a-GaZnO (Ga:Zn = 1:2), Zn atom (bonded to 4 O; 3.20 Å from the defect) at an O vacancy holding one H (charge +1; as H on metal; the missing O was bonded to 1 Ga and 3 Zn; nearest metals Ga at 1.9 Å, Zn at 2.0 Å, Zn at 2.5 Å, Zn at 2.6 Å and Zn at 3.5 Å) by HSE06 on r²SCAN geometries (remark: such values missed their lab check; a learned potential made the glass) → C_Q (e²qQ/h) of ⁶⁷Zn -24.1 MHz